Simulation summary

r2SCAN predicts that CuBO3 (R-3c) has a net spin moment of 0.00 Bohr magnetons per atom.